Calculated properties

Within RPBE//rev-vdW-DF2, AlH(CH3) adsorbed on Al/Ir-terminated IrAl(110) precovered with 2.9 PF3 per nm² (1.02 nm² cell) (remark: the same calculation in rev-vdW-DF2 missed its lab check on clean surfaces; a bond is so stretched that an adsorbate may be little more than its pieces) is found to have a formation energy relative to Al(s) and CH4(g) of -1.01 eV and a change in adsorption energy relative to the clean surface (positive = weaker binding) of 0.42 eV.

Within optB88-vdW//rev-vdW-DF2, the surface reaction CH2_ads → CH_ads + H_ads on CoSi2(110), Co/Si termination (remark: the same calculation in rev-vdW-DF2 missed its lab check; a much lower path may exist) is found to have an Ea from the adsorbed reactant of 1.29 eV.

Within DFT-r2SCAN, a Ga atom (neighbours O at 1.83, 1.85, 1.86 and 1.89 Å; nearest metal In at 3.00 Å; 3.92 Å from the defect) at an O vacancy holding one H (charge 0; as H on metal; the missing O was bonded to 2 In, 1 Ga and 1 Zn; nearest metals Ga at 1.8 Å, Zn at 2.0 Å, In at 2.3 Å, In at 3.6 Å and In at 3.7 Å) in amorphous InGaZnO4 (cooled at 270 K/ps) (remark: a learned potential made the glass; this form is never the stable one in HSE06) is found to have a Ns↑ − Ns↓ in the atom's PAW sphere of 0.004 electrons, a spin-up minus spin-down p occupancy of the atom's PAW sphere of 0.002 electrons and a d-orbital spin population in the atom's PAW sphere of 0.002 electrons.

EtSH adsorbed on bare α-Al2O3(1-102) (associative (non-dissociative) adsorption at 0.82 nm⁻²) was studied in rev-vdW-DF2//r2SCAN+rVV10 (remark: not checked against measurements; at best metastable, as a reacted form is lower in r2SCAN+rVV10), where its adsorption energy (negative if bound) equals -1.17 eV.

Within HSE06 on r2SCAN geometries, an O atom (bonded to 2 Ga and 2 Zn; to 2 Ga and 1 Zn without the defect; 3.16 Å from the defect) at an O vacancy holding one H (charge +1; as H on metal; the missing O was bonded to 2 In, 1 Ga and 1 Zn; nearest metals In at 2.0 Å, Zn at 2.1 Å, In at 2.4 Å, Ga at 3.0 Å and Ga at 3.3 Å) in amorphous In-Ga-Zn oxide (In:Ga:Zn = 1:3:2) (remark: such values missed their lab check; a learned potential made the glass; the sign means little, as η is near 1) is found to have a ¹⁷O quadrupolar coupling constant C_Q of -1.78 MHz.

Within DFT-r2SCAN, a nearest-neighbor Ga_Al–S_N pair in wurtzite AlN (space group P63mc) (charge -1, atom: Al with 3 N at 1.85 to 1.86 Å and 1 S at 2.21 Å, 2.2 Å from the defect) is found to have an Al Bader charge q (ground state) of 2.39 e and a Bader charge difference Δq of Al (defective minus pristine crystal) of -0.02 e.

The reaction H* + H* → H2(g) (recombinative desorption) at two neighbouring top atoms (Ga-H and Ga-H) on In0.25Ga0.75N (0001) face covered with adsorbed hydrogen (0.75 ML H coverage, 1.11 nm² surface cell) was studied in r2SCAN+rVV10 (remark: one random arrangement of the alloy), where its R(H-H) in the transition-state geometry, new bond equals 0.78 Å, its transition-state interatomic distance of the Ga–H bond broken in the reaction, smaller of two values equals 2.45 Å, its R(Ga-H) in the transition-state geometry, longer of the two bonds broken equals 2.47 Å and its lower bound on ν‡ (imaginary mode, absolute value) equals 391 cm^-1.

Within DFT-r2SCAN, Si on Hf's site in HfSiO4 (space group I41/amd) (net spin 1 μB at charge -1 and 0 μB at charge -2) is found to have a mass-weighted lattice relaxation ΔQ between the -1 and -2 charge states of 2.37 amu^½ Å and a largest atom displacement on changing charge state, -1/-2 of 0.19 Å.

Within LAK on r2SCAN geometries, an O atom (bonded to 4 Zn; 3.67 Å from the defect) at an O vacancy holding one H (charge -1; as H on metal; the missing O was bonded to 1 Ga and 2 Zn; nearest metals Zn at 1.4 Å, Ga at 1.6 Å, Zn at 2.3 Å, Zn at 3.2 Å and Zn at 3.3 Å) in amorphous Ga-Zn mixed oxide with a molar Ga-to-Zn ratio of 1:2 (remark: such values missed their lab check; a learned potential made the glass; metals trap two of the electrons, and in HSE06 such forms are almost never as stable as charge +1) is found to have a ¹⁷O quadrupolar coupling constant C_Q of 3.85 MHz.

Within DFT-PBEsol, diffusion of interstitial Hf in rutile SnO2 (space group P42/mnm) (path: the lowest for long-range travel along one line, charge +4) (remark: not checked against measurements) is found to have a lowest principal value of the elastic dipole difference, saddle point minus orientation-averaged ground state (positive = expansive) of -7.4 eV, an intermediate principal component of the activation elastic dipole, saddle point minus orientation-averaged ground state (positive if it expands the crystal) of 4.4 eV and a largest principal value of the saddle-point elastic dipole tensor relative to the orientationally averaged ground-state dipole tensor (positive for lattice expansion) of 4.4 eV.

Vacancy-mediated migration of Ni in IrSi (space group Pnma) (substitutional on the Si site, paired with a Si vacancy, b < a < c setting) was studied in DFT-r2SCAN (remark: this method missed its lab check; an upper bound), where its activation energy of diffusion at a fixed vacancy concentration equals 0.44 eV.

Within r2SCAN+rVV10, the band of the bend of CH bonded to two C and Mo (the 6th highest in wavenumber of 6 such; 2 modes per cell) at the reacting site after the step aniline → NHPh* + H* (aniline dissociates at a bond to H) on clean Mo(110) surface (A_cell = 1.1 nm²) (remark: not checked against measurements; the product may have lower forms) is found to have an IR intensity per cell with the field normal to the surface of 6.5 km/mol.

GaN(10-10), with one NH2 on each top Ga and one H on each top N, after replacing 6.1 NH2 per nm² by Br (0.99 nm² cell) was studied in r2SCAN+rVV10 (remark: from a provisional projection), where its ICOHP(Br-Ga), mean for added Br bonded to 1 Ga equals -6.46 eV and its mean Br-Ga bond order (ICOBI) for added Br bonded to 1 Ga equals 0.91.

Within RPBE//rev-vdW-DF2, the reaction SiH3Cl* → SiH2Cl* + H* on Ru/Si-terminated CsCl-type RuSi(110) with 2.1 trimethylenemethane (tmm) per nm² preadsorbed (0.97 nm² cell, tmm: trimethylenemethane) (remark: the clean surface's value is doubtful) is found to have a transition-state energy relative to that on the clean surface, both referenced to the gas phase of 0.04 eV.

Within LAK on r2SCAN geometries, an O atom (bonded to 4 Zn; 2.85 Å from the defect) at an O vacancy holding two H (charge 0; as two H on metals; the missing O was bonded to 2 In and 2 Zn; nearest metals Zn at 1.9 Å, In at 2.2 Å, In at 2.5 Å, Zn at 2.7 Å and Zn at 3.6 Å) in amorphous In-Zn oxide (In:Zn = 1:5) (remark: such values missed their lab check; a learned potential made the glass) is found to have a ¹⁷O quadrupolar coupling constant C_Q of 2.48 MHz.

Within DFT-r2SCAN, a Zn atom (bonded to 3 O; to 4 O without the defect; 1.80 Å from the defect) at an O vacancy holding one H (charge -1; as H on metal; the missing O was bonded to 3 In and 1 Zn; nearest metals Zn at 1.8 Å, In at 1.9 Å, Zn at 2.0 Å, In at 2.8 Å and In at 3.7 Å) in amorphous In-Zn mixed oxide with a molar In-to-Zn ratio of 1:3 (remark: such values missed their lab check; a learned potential made the glass; it may ionize in a larger cell; metals trap two of the electrons, and in HSE06 such forms are almost never as stable as charge +1; includes a lasting rearrangement of the glass) is found to have a ⁶⁷Zn NMR quadrupolar coupling parameter C_Q of 19.8 MHz and a quadrupolar asymmetry parameter ηQ of 0.34.

The reaction Si-O + CH3OH → Si-OCH3 + H-O of one molecule with one Si-O bond in amorphous La2Si2O7 (at one 1.64 Å bond picked as typical, with the attacked Si bonded to 4 O, and the leaving O to 1 Si and 2 La at angles of 86° and 165° to the bond) was studied in PBE0-D3(BJ) on r2SCAN+rVV10 geometries (remark: the same calculation in r2SCAN+rVV10 missed its lab check on reaction energies; a learned potential made the glass; other bonds change too; the search is unsure in glasses with a metal; the molecule splits at another bond first), where its energy of reaction from the separated gas molecule and glass, negative when energetically favored equals 0.81 eV.

Within detailed balance with unit sticking on RPBE//rev-vdW-DF2, CH3N(CH3)CH2CHCH2 on Al-terminated Ni2Al3(10-11) (remark: the same calculation in rev-vdW-DF2 missed its lab check on binding energies) is found to have a log10 of the thermal desorption rate constant k_des in s⁻¹ at 200 °C of 5.9, a log10 of the thermal desorption rate constant k_des in s⁻¹ at 300 °C of 8.4 and a log10 of the thermal desorption rate constant k_des in s⁻¹ at 400 °C of 10.0.

The point defect Li_i in TiSi2 (space group Cmcm) was studied in RPBE on r2SCAN geometries (remark: not checked against measurements), where its E_sol(Li) vs. bulk Li equals 1.95 eV.

Within transition-state theory on r2SCAN+rVV10, a lone Rh adatom at a step of Au(100) whose edge runs along a close-packed row (remark: this method missed its lab check on barriers; the adatom is metastable, as it's lower once it enters or rearranges the surface; functionals disagree on its spin; the prefactor is assumed, and may be tenfold off) is found to have a rate constant k(25 °C) per path for descent of the step by the exchange mechanism of 370000 s⁻¹, a rate constant k(100 °C) per path for descent of the step by the exchange mechanism of 9.5e+06 s⁻¹, a rate constant k(250 °C) per path for descent of the step by the exchange mechanism of 3.9e+08 s⁻¹ and a rate constant k(400 °C) per path for descent of the step by the exchange mechanism of 3e+09 s⁻¹.

In on Hf's site next to In on Hf's site in monoclinic HfO2 (space group P21/c) (charge -1, spin 1/2, about C1 symmetry, nucleus: Hf with 7 O at 2.04 to 2.27 Å, 4.78 Å from the atom with the most spin) was studied in r2SCAN on HSE06 geometries (remark: this charge is never the stable one), where its local spin population from Voronoi analysis equals 0.001 electrons.

A Zn atom (bonded to 4 O; 3.25 Å from the defect) at an O vacancy (charge +2; the missing O was bonded to 2 In and 1 Ga; nearest metals In at 1.4 Å, In at 2.5 Å, Zn at 2.9 Å, Ga at 3.0 Å and Zn at 3.3 Å) in amorphous 5:1:3 indium-gallium-zinc oxide was studied in HSE06 on r2SCAN geometries (remark: such values missed their lab check; a learned potential made the glass; includes a lasting rearrangement of the glass), where its ⁶⁷Zn NMR quadrupolar coupling parameter C_Q equals 21.0 MHz.

Bi on Al's site in NiAl (space group Pm-3m) (rich limits set by the pure elements or spontaneous vacancies, ignoring other compounds) was studied in optB86b-vdW on r2SCAN geometries (remark: not checked against measurements), where its solution energy of Bi under Ni-rich conditions, relative to bulk Bi equals 2.10 eV and its solution energy of Bi under Al-rich conditions, relative to bulk Bi equals 3.16 eV.

Within DFT-r2SCAN, an O atom (bonded to 2 Ga and 1 Zn; 3.42 Å from the defect) at an O vacancy (charge +2; the missing O was bonded to 1 In, 2 Ga and 1 Zn; nearest metals Ga at 1.9 Å, Zn at 2.2 Å, In at 2.3 Å, Ga at 2.4 Å and Ga at 3.5 Å) in amorphous 1:4:1 indium-gallium-zinc oxide (remark: not checked against measurements; a learned potential made the glass; includes a lasting rearrangement of the glass; without the cell's charged background, about 0.2 eV higher per unit of positive charge; with the core hole its sign may differ) is found to have an O 1s XPS binding energy shift (initial-state approximation) referenced to the mean of all O sites in the defect-free film of -0.32 eV and an initial-state contribution to the O 1s binding energy shift, referenced to the same atom with no defect present of -0.07 eV.

Sb substituting for Si at the metastable form of the coincidence interface of Si-terminated NiSi2(111) with N-terminated TiN(111) (area per solute 0.88 nm², supercell with 7:12 surface cells, rotation angle 10.9°, in-plane strains in TiN of -2.8% and -2.8%) was studied in DFT-PBEsol (remark: not checked against measurements; an idealized interface, with no sites tried inside the TiN; the clean interface may be only metastable), where its ΔE_seg for the lowest-energy segregation site, bulk NiSi2 substitutional reference (negative = attractive) equals -1.23 eV.

Within PBEsol + harmonic transition-state theory on rescaled r2SCAN geometries and vibrations, B migration by the interstitial mechanism in TiAlN2 (space group I41/amd) (on the way B takes a site of N and pushes that atom out, in the fastest direction, within the (001) plane) (remark: not checked against measurements; most of the impurity would be trapped at vacancies, so a measured diffusivity would be lower) is found to have a log₁₀ D (D in m²/s) at 100 °C of -20.8, a log₁₀ D (D in m²/s) at 400 °C of -14.3, a log₁₀ D (D in m²/s) at 800 °C of -11.3, a diffusion activation energy Q (from the slope of the Arrhenius plot at 400 °C) of 1.09 eV and a common logarithm of the diffusion frequency factor D₀ in m²/s at 400 °C of -6.2.

Within r2SCAN+rVV10, the reaction O-Ti(OiPr)3* → O-TiH(OiPr)2* + Me2C=O (β-hydride elimination; following O-H* + Ti(OiPr)4 → O-Ti(OiPr)3* + iPrOH; the grafted Ti is bonded to one O and one OH of the surface) on hydroxylated TiO2 (anatase) (001), 4.7 terminal OH/nm^2 (lateral cell area of 1.28 nm²) (remark: not checked against measurements; the path ends above the lowest product, and the step's own rise may be far lower; the saddle may be that of another motion) is found to have an energetic span δE, max(Ej − Ei) with state j after state i, desorption included of 2.68 eV.

Na on Sr's site next to interstitial H in tetragonal SrTiO3 (space group I4/mcm) (charge 0) was studied in DFT-r2SCAN (remark: such values missed their lab check), where its initial-state contribution to the O 1s XPS binding-energy shift from the pristine crystal, averaged over 2 atoms 3.2 Å from the defect centre equals 0.01 eV, its ΔEB(O 1s) w.r.t. perfect bulk (initial-state approx., 1 atom, 3.5 Å from defect center) equals 0.01 eV, its initial-state contribution to the O 1s XPS binding-energy shift from the pristine crystal, averaged over 2 atoms 4.2 Å from the defect centre equals 0.08 eV and its initial-state contribution to the O 1s XPS binding-energy shift from the pristine crystal, averaged over 2 atoms 4.6 Å from the defect centre equals 0.27 eV.

an O vacancy with added H and OH near the interface of SiO2 on the polar faces of 4H-SiC (0.7 Å into the amorphous SiO2 from interface 2, the C face (000-1) of 4H-SiC against SiO2) was studied in DFT-r2SCAN (remark: one site in one model; a lower structure may be missing; its depth differs with its charge; not checked against measurements), where its passivation reaction energy (negative if exothermic) exchanging atoms with H2 molecules and O2 molecules (Fermi level at mid-gap of 4H-SiC) equals -5.50 eV and its passivation reaction energy (negative if exothermic) from H2O (Fermi level at mid-gap of 4H-SiC) equals -3.02 eV.

Within DFT-HSE06, the point defect I_C in B4C (space group Cm) (Wyckoff 2a site, 4-fold coordinated by B, mean neighbour distance 1.56 Å) (remark: this charge state isn't settled) is found to have a r_min(I–B), charge state q = -3 of 2.06 Å and a displacement of I from the lattice site in charge state -3 of 0.57 Å.

an unsupported (001) nanosheet comprising 6 cationic layers of m-HfO2 (P21/c) ((2×1) slab cell, clean, 2 Dy-for-Hf substitution and 1 V_O per 53 Å² surface unit cell, dopants in the surface cation plane) was studied in r2SCAN+rVV10 (remark: not checked against measurements), where its average ECN of Dy equals 4.7, its average length of the bonds formed by dysprosium equals 2.212 Å, its mean QTAIM charge of Dy equals 2.08 e, its minimum distance between dysprosium atoms equals 4.12 Å, its minimum Dy–oxygen vacancy separation equals 2.26 Å and its mean change in the vectors of bonds distant from the dopant sites equals 0.02 Å.

Within r2SCAN ΔSCF on r2SCAN+rVV10 geometries, a surface Si atom (bonded to 4 Ni and Si, and to N of the adsorbate; 0.1 Å above the adsorbate-free surface's top heavy atom; one of 2 alike) beside intact adsorbed Zr(NMe2)4 on bare NiSi(010), in the setting Pnma, whose b is the shortest axis (coverage 0.44 per nm²) (remark: its lab check passed, but had no case like this; the thin slab distorts; the surface is metastable, as it has a lower form; partly dissociated, with a bond stretched by over 18%) is found to have a Si 2p3/2 BE (vs. EF, one-point calibration to experiment) of 99.65 eV, a Si 2p3/2 binding energy shift relative to the substrate peak of 0.09 eV, an initial-state contribution to the Si 2p3/2 core-level shift relative to the substrate peak of -0.02 eV and a final-state relaxation term in BE(Si 2p3/2) − BE(substrate Si 2p3/2) of 0.11 eV.